Simulation summary

orthorhombic BC$_{2}$W$_{2}$ (Imm2)
functional: optPBE-vdW
D(E) averaged from about 0.4 eV below to about 0.4 eV above E$_{F}$: 0.459 states/eV per atom

trigonal In$_{3}$Pt$_{2}$ (P$\bar{3}$m1)
functional: LAK
calculated E$_{g}$: 0.00 eV

tetragonal Co$_{2}$Ir$_{2}$Rh (P4/m), (1,1) superlattice
functional: DFT-r2SCAN
ΔH$_{f}$: 0.05 eV per atom

Mn$_{2}$SSe$_{2}$, isolated sheet, parallel-stacked bilayer, Se on top of S
functional: r2SCAN+rVV10
lattice parameter a: 3.567 Å
average nearest-neighbour interatomic distance: 2.505 Å
thickness excluding van der Waals radii: 14.82 Å
distance between the centres of the two layers: 8.932 Å